MnAl2SeS3 (P1, triclinic) by r2SCAN and HSE06 => maximum longitudinal piezoelectric stress coefficient 0.21 C m⁻², maximum longitudinal piezoelectric strain constant 3.3 pC/N, maximum shear piezoelectric coefficient d 8.0 pC/N, abs(d_h) 0.1 pC/N, largest longitudinal open-circuit electric field per unit uniaxial stress 50.3 mV m/N, largest squared electromechanical coupling coefficient for thickness vibration 0.7 %
Bi5CuS8 (C2, monoclinic) by r²SCAN => maximum longitudinal piezoelectric stress coefficient 3.69 C m⁻², maximum longitudinal piezoelectric strain constant 47.6 pC/N, maximum shear piezoelectric coefficient d 54.2 pC/N, abs(d_h) 43.3 pC/N, largest longitudinal open-circuit electric field per unit uniaxial stress 24.6 mV m/N, largest squared electromechanical coupling coefficient for thickness vibration 8.2 %
monoclinic Cu2SiS3 by r²SCAN => maximum longitudinal piezoelectric stress coefficient 0.17 C m⁻², maximum longitudinal piezoelectric strain constant 1.4 pC/N, maximum shear piezoelectric coefficient d 2.0 pC/N, abs(d_h) 0.8 pC/N, largest longitudinal open-circuit electric field per unit uniaxial stress 16.9 mV m/N, largest squared electromechanical coupling coefficient for thickness vibration 0.2 %
Y3NiAlS7 (P63, hexagonal) by r2SCAN and HSE06 => maximum longitudinal piezoelectric stress coefficient 0.88 C m⁻², maximum longitudinal piezoelectric strain constant 9.7 pC/N, maximum shear piezoelectric coefficient d 9.9 pC/N, abs(d_h) 4.6 pC/N, largest longitudinal open-circuit electric field per unit uniaxial stress 70.3 mV m/N, largest squared electromechanical coupling coefficient for thickness vibration 4.9 %
MnZrF6·5H2O (C2, monoclinic) by r2SCAN+U+rVV10 and HSE06 => maximum longitudinal piezoelectric stress coefficient 0.14 C m⁻²
Sr2MnGe2O7 (P-421m) by r2SCAN+U and HSE06 => maximum longitudinal piezoelectric stress coefficient 0.01 C m⁻², maximum longitudinal piezoelectric strain constant 0.0 pC/N, maximum shear piezoelectric coefficient d 1.9 pC/N, abs(d_h) 0.0 pC/N, largest longitudinal open-circuit electric field per unit uniaxial stress 0.4 mV m/N, largest squared electromechanical coupling coefficient for thickness vibration 0.0 %
ZrP2Se6 (R3, rhombohedral) by r2SCAN+rVV10 and r2SCAN => maximum longitudinal piezoelectric stress coefficient 0.09 C m⁻², maximum longitudinal piezoelectric strain constant 2.9 pC/N, maximum shear piezoelectric coefficient d 5.8 pC/N, abs(d_h) 0.3 pC/N, largest longitudinal open-circuit electric field per unit uniaxial stress 26.9 mV m/N, largest squared electromechanical coupling coefficient for thickness vibration 0.2 %
zinc-blende magnesium monosulfide by r²SCAN => maximum longitudinal piezoelectric stress coefficient 0.35 C m⁻², maximum longitudinal piezoelectric strain constant 5.4 pC/N, maximum shear piezoelectric coefficient d 9.4 pC/N, abs(d_h) 0.0 pC/N, largest longitudinal open-circuit electric field per unit uniaxial stress 93.4 mV m/N, largest squared electromechanical coupling coefficient for thickness vibration 2.1 %